According to r2SCAN, the (001) surface of FeB [Pnma, No. 62] (7.9 Å slab) has a mean density of states in a window of roughly ±0.2 eV centred on EF of 0.436 states/eV per atom, a spin polarization ratio near the Fermi energy of -40.84 % and a largest single-site spin moment (m_max) of 2.441 μ_B.

According to r2SCAN+rVV10, the (001) surface of ScTiSi [P4/nmm, No. 129] (7.2 Å slab) has a mean density of states in a window of roughly ±0.2 eV centred on EF of 0.705 states/eV per atom.

According to LDA, BaPdP [P-6m2, No. 187] has a mean density of states in a window of roughly ±0.2 eV centred on EF of 0.607 states/eV per atom and a mean Fermi velocity ⟨vF⟩ of 4.528 10⁵ m/s.

According to PBEsol, the (100) surface of SrRuPF [P4/nmm, No. 129] (14.0 Å slab) has a mean density of states in a window of roughly ±0.2 eV centred on EF of 0.291 states/eV per atom.

At the PBEsol level, the (010) surface of Fe4Co [Fmmm, No. 69] (5.9 Å slab) shows a mean density of states in a window of roughly ±0.2 eV centred on EF of 1.037 states/eV per atom, a spin polarization ratio near the Fermi energy of -37.66 % and a largest single-site spin moment (m_max) of 2.710 μ_B.

According to BEEF-vdW, LuSn2 [Cmcm, No. 63] has a mean density of states in a window of roughly ±0.2 eV centred on EF of 0.421 states/eV per atom.

According to HSE06, the (100) surface of BaBi5 [Immm] (10.1 Å film) (remark: doubtful) has a mean density of states in a window of roughly ±0.2 eV centred on EF of 0.432 states/eV per atom.

At the r2SCAN level, the (001) surface of ScPd [Cmcm, No. 63] (8.9 Å slab) shows a mean density of states in a window of roughly ±0.2 eV centred on EF of 0.874 states/eV per atom.

At the PBEsol level, the (101) surface of BaAl2Ge2 [I4/mmm] (16.1 Å film) shows a mean density of states in a window of roughly ±0.2 eV centred on EF of 0.270 states/eV per atom.

At the HSE06 level, the (0001) surface of La2Pd6B [R-3m, No. 166] (15.4 Å slab) shows a mean density of states in a window of roughly ±0.2 eV centred on EF of 0.224 states/eV per atom.

At the PBEsol level, the (11-20) surface of Sc4InGeC2 [P-6m2, No. 187] (4.9 Å slab) (remark: doubtful) shows a mean density of states in a window of roughly ±0.2 eV centred on EF of 0.411 states/eV per atom.

According to r2SCAN+SOC, Ta2Mo3 [P4/mmm] has a mean density of states in a window of roughly ±0.2 eV centred on EF of 0.532 states/eV per atom.

At the PBEsol level, the (100) surface of NbFeNiGa [I-4m2] (3.8 Å film) shows a mean density of states in a window of roughly ±0.2 eV centred on EF of 0.799 states/eV per atom.

According to PBEsol, the (10-10) surface of Li2BaMg2Si2 [R-3m, No. 166] (3.9 Å slab) has a mean density of states in a window of roughly ±0.2 eV centred on EF of 0.369 states/eV per atom.

According to optB88-vdW, the (110) surface of LaYNiCu [F-43m, No. 216] (4.9 Å slab) has a mean density of states in a window of roughly ±0.2 eV centred on EF of 0.888 states/eV per atom.

According to vdW-DF-cx, a (001) thin film of Mg2Sc2Zr (about 11 Å thick, orientation given in the ordered crystal's axes, with lithium in place of the outermost magnesium) has a mean density of states in a window of roughly ±0.2 eV centred on EF of 0.952 states/eV per atom.

According to r2SCAN, the (110) surface of Fe4Co3PtNi2 [P4mm, No. 99] (6.0 Å slab) has a mean density of states in a window of roughly ±0.2 eV centred on EF of 0.512 states/eV per atom and a largest single-site spin moment (m_max) of 3.236 μ_B.

According to LDA, the (10-10) surface of Y6Ga2Al [P-62m, No. 189] (20.2 Å slab) has a mean density of states in a window of roughly ±0.2 eV centred on EF of 1.467 states/eV per atom.

At the BEEF-vdW level, the (10-10) surface of Sc3RhPd2Ga3 [P-62m] (6.3 Å film) shows a mean density of states in a window of roughly ±0.2 eV centred on EF of 0.835 states/eV per atom.

At the r2SCAN+rVV10 level, the (101) surface of Ti2TaCo3 [P4/mmm] (11.0 Å film) shows a mean density of states in a window of roughly ±0.2 eV centred on EF of 0.690 states/eV per atom, a spin polarization ratio near the Fermi energy of 39.66 % and a largest single-site spin moment (m_max) of 1.514 μ_B.

According to PBEsol, a (010) thin film of InSn5 (approximately 14 Å in thickness, {110}-oriented in the parent tetragonal frame, silicon in place of the outermost tin) has a mean density of states in a window of roughly ±0.2 eV centred on EF of 0.467 states/eV per atom.

At the PBEsol level, the (100) surface of orthorhombic YNiO3 perovskite (11.0 Å slab) shows a mean density of states in a window of roughly ±0.2 eV centred on EF of 0.293 states/eV per atom and a largest single-site spin moment (m_max) of 0.437 μ_B.

At the r2SCAN level, the (010) surface of Ba3Au4Cu2 [C2/m, No. 12] (6.9 Å slab) shows a mean density of states in a window of roughly ±0.2 eV centred on EF of 0.356 states/eV per atom.

At the vdW-DF-cx level, a (11-20) thin film of Sr2LaTe3 (around 9 Å thick, {110} surface in the parent cubic setting) shows a mean density of states in a window of roughly ±0.2 eV centred on EF of 0.327 states/eV per atom.